* amorphous Zr58Al37Ti5 oxide: r2SCAN+rVV10 (remark: a learned potential made the glass; this method failed its lab check; its conductivities tend to be low) Allen-Feldman thermal conductivity at 100 K 0.482 W/m-K, Allen-Feldman thermal conductivity at 150 K 0.711 W/m-K, Allen-Feldman thermal conductivity at 200 K 0.881 W/m-K, Allen-Feldman thermal conductivity at 250 K 1.00 W/m-K, Allen-Feldman thermal conductivity at 400 K 1.20 W/m-K, Allen-Feldman thermal conductivity at 500 K 1.27 W/m-K
* a-Si0.92O0.08 (mass density 2.261 g cm⁻³): r2SCAN+rVV10 (remark: a learned potential made the glass; this method failed its lab check; its conductivities tend to be low) Allen-Feldman thermal conductivity at 600 K 0.808 W/m-K